Formula; Space group; Method; Result
Ra-Pd-Hg compound RaPdHg; P63/mmc, hexagonal; GGA-PBE; enthalpy of formation -0.51 eV per atom
CaInAl; P63mc; r²SCAN; "mass density 4.09 g/cc; signed distance to the hull of all other phases (positive above) 21 meV per atom; cohesive energy E_c 3.15 eV per atom; N(E_F) 0.12 per eV per atom"